First-principles data

formula & space group & method & remark & net magnetization [Bohr magnetons per atom] \\
\hline
SrScO & Cmcm & DFT-r2SCAN & the magnetic order is undecided & 0.1 \\